Calculated properties

crystal & symmetry & functional & result \\
\hline
HfZr6Zn2 & P-1 & DFT-r2SCAN & C11 151 GPa; C12 72.5 GPa; C13 65.5 GPa; C22 135 GPa; C23 66.8 GPa; C33 166 GPa \\
ordered Mg0.5Zn0.5Cu & Fm-3m & DFT-r2SCAN & electronic density of states at the Fermi level N(E_F) 0.26 per eV per atom \\